LaNi5P3 [Cmcm], r2SCAN structure, axes a < c < b
functional: r2SCAN+SOC
ballistic-limit conductance per cross-sectional area, current crossing the (001) plane: 0.339 ×10¹⁵ S/m²
ballistic-limit conductance per cross-sectional area, current crossing the (100) plane: 0.459 ×10¹⁵ S/m²
ballistic-limit conductance per cross-sectional area, current crossing the (010) plane: 0.359 ×10¹⁵ S/m²
ballistic-limit conductance per cross-sectional area, current crossing the (110) plane: 0.455 ×10¹⁵ S/m²
ballistic-limit conductance per cross-sectional area, current crossing the (101) plane: 0.457 ×10¹⁵ S/m²
ballistic-limit conductance per cross-sectional area, current crossing the (011) plane: 0.371 ×10¹⁵ S/m²

AuCu3-type YIn3 [Pm-3m, #221]
functional: r2SCAN
remark: not checked against measurements
ballistic-limit conductance per cross-sectional area, current crossing the (001) plane: 0.665 ×10¹⁵ S/m²
ballistic-limit conductance per cross-sectional area, current crossing the (110) plane: 0.664 ×10¹⁵ S/m²
ballistic-limit conductance per cross-sectional area, current crossing the (111) plane: 0.652 ×10¹⁵ S/m²
orientation-averaged ballistic conductance per unit area: 0.665 ×10¹⁵ S/m²

AuSn2 [Pbca], r2SCAN structure, axes a < b < c
functional: r2SCAN
ballistic-limit conductance per cross-sectional area, current crossing the (111) plane: 0.297 ×10¹⁵ S/m²

B2 AuZn [Pm-3m], r2SCAN structure
functional: LAK
remark: the lattice has imaginary phonons at 295 K in one or more functionals
ballistic-limit conductance per cross-sectional area, current crossing the (001) plane: 0.909 ×10¹⁵ S/m²
ballistic-limit conductance per cross-sectional area, current crossing the (110) plane: 0.891 ×10¹⁵ S/m²
ballistic-limit conductance per cross-sectional area, current crossing the (111) plane: 0.928 ×10¹⁵ S/m²

Lu3SnC [Pm-3m, #221], r²SCAN geometry
functional: PBEsol
ballistic-limit conductance per cross-sectional area, current crossing the (001) plane: 0.386 ×10¹⁵ S/m²
ballistic-limit conductance per cross-sectional area, current crossing the (110) plane: 0.354 ×10¹⁵ S/m²
ballistic-limit conductance per cross-sectional area, current crossing the (111) plane: 0.351 ×10¹⁵ S/m²

IrIn2 [Fddd, #70], relaxed using the r2SCAN functional, a the shortest axis and c the longest
functional: PBEsol
ballistic-limit conductance per cross-sectional area, current crossing the (001) plane: 0.490 ×10¹⁵ S/m²
ballistic-limit conductance per cross-sectional area, current crossing the (100) plane: 0.593 ×10¹⁵ S/m²
ballistic-limit conductance per cross-sectional area, current crossing the (010) plane: 0.493 ×10¹⁵ S/m²
ballistic-limit conductance per cross-sectional area, current crossing the (110) plane: 0.558 ×10¹⁵ S/m²
ballistic-limit conductance per cross-sectional area, current crossing the (101) plane: 0.586 ×10¹⁵ S/m²
ballistic-limit conductance per cross-sectional area, current crossing the (011) plane: 0.494 ×10¹⁵ S/m²

ZrCo2Si2 [I4/mmm, #139], r²SCAN geometry
functional: PBEsol
ballistic-limit conductance per cross-sectional area, current crossing the (001) plane: 0.765 ×10¹⁵ S/m²
ballistic-limit conductance per cross-sectional area, current crossing the (100) plane: 0.515 ×10¹⁵ S/m²
ballistic-limit conductance per cross-sectional area, current crossing the (110) plane: 0.502 ×10¹⁵ S/m²
ballistic-limit conductance per cross-sectional area, current crossing the (101) plane: 0.559 ×10¹⁵ S/m²
ballistic-limit conductance per cross-sectional area, current crossing the (111) plane: 0.529 ×10¹⁵ S/m²

ZrRhSn [P-62m, #189], r²SCAN geometry
functional: LAK
ballistic-limit conductance per cross-sectional area, current crossing the (0001) plane: 0.411 ×10¹⁵ S/m²
ballistic-limit conductance per cross-sectional area, current crossing the (10-10) plane: 0.0648 ×10¹⁵ S/m²
ballistic-limit conductance per cross-sectional area, current crossing the (11-20) plane: 0.0637 ×10¹⁵ S/m²
ballistic-limit conductance per cross-sectional area, current crossing the (10-11) plane: 0.357 ×10¹⁵ S/m²

LiIrGa2 [Fm-3m], r2SCAN structure
functional: HSE06
ballistic-limit conductance per cross-sectional area, current crossing the (001) plane: 0.900 ×10¹⁵ S/m²
ballistic-limit conductance per cross-sectional area, current crossing the (110) plane: 0.881 ×10¹⁵ S/m²
ballistic-limit conductance per cross-sectional area, current crossing the (111) plane: 0.892 ×10¹⁵ S/m²

BaTaSe3 [P63/mmc, #194], r²SCAN geometry
functional: PBEsol
remark: without dispersion, so weakly bound layers or chains may lie too far apart
ballistic-limit conductance per cross-sectional area, current crossing the (0001) plane: 0.221 ×10¹⁵ S/m²
ballistic-limit conductance per cross-sectional area, current crossing the (10-10) plane: 0.139 ×10¹⁵ S/m²
ballistic-limit conductance per cross-sectional area, current crossing the (11-20) plane: 0.143 ×10¹⁵ S/m²
ballistic-limit conductance per cross-sectional area, current crossing the (10-11) plane: 0.197 ×10¹⁵ S/m²

B2 PdAl [Pm-3m, #221]
functional: HSE06
remark: not checked against measurements
ballistic-limit conductance per cross-sectional area, current crossing the (001) plane: 0.907 ×10¹⁵ S/m²
ballistic-limit conductance per cross-sectional area, current crossing the (110) plane: 0.922 ×10¹⁵ S/m²
ballistic-limit conductance per cross-sectional area, current crossing the (111) plane: 0.957 ×10¹⁵ S/m²
orientation-averaged ballistic conductance per unit area: 0.927 ×10¹⁵ S/m²

Cu3Au-type VIr3, r²SCAN geometry
functional: LAK
ballistic-limit conductance per cross-sectional area, current crossing the (001) plane: 0.688 ×10¹⁵ S/m²
ballistic-limit conductance per cross-sectional area, current crossing the (110) plane: 0.665 ×10¹⁵ S/m²
ballistic-limit conductance per cross-sectional area, current crossing the (111) plane: 0.680 ×10¹⁵ S/m²

LaNi2Si [R-3m, #166], r²SCAN geometry
functional: PBEsol
ballistic-limit conductance per cross-sectional area, current crossing the (0001) plane: 0.407 ×10¹⁵ S/m²
ballistic-limit conductance per cross-sectional area, current crossing the (10-10) plane: 0.784 ×10¹⁵ S/m²
ballistic-limit conductance per cross-sectional area, current crossing the (11-20) plane: 0.765 ×10¹⁵ S/m²
ballistic-limit conductance per cross-sectional area, current crossing the (10-11) plane: 0.785 ×10¹⁵ S/m²

tungsten aluminum boride MAB phase
functional: r2SCAN
remark: not checked against measurements
ballistic-limit conductance per cross-sectional area, current crossing the (111) plane: 0.377 ×10¹⁵ S/m²
orientation-averaged ballistic conductance per unit area: 0.328 ×10¹⁵ S/m²

TaBe12 [I4/mmm], r2SCAN structure
functional: r2SCAN
ballistic-limit conductance per cross-sectional area, current crossing the (001) plane: 0.600 ×10¹⁵ S/m²
ballistic-limit conductance per cross-sectional area, current crossing the (100) plane: 0.403 ×10¹⁵ S/m²
ballistic-limit conductance per cross-sectional area, current crossing the (110) plane: 0.423 ×10¹⁵ S/m²
ballistic-limit conductance per cross-sectional area, current crossing the (101) plane: 0.557 ×10¹⁵ S/m²
ballistic-limit conductance per cross-sectional area, current crossing the (111) plane: 0.530 ×10¹⁵ S/m²

BaPtCd2 [Cmcm, #63], r2SCAN-optimized geometry with lattice parameters a < c < b
functional: r2SCAN+SOC
ballistic-limit conductance per cross-sectional area, current crossing the (111) plane: 0.408 ×10¹⁵ S/m²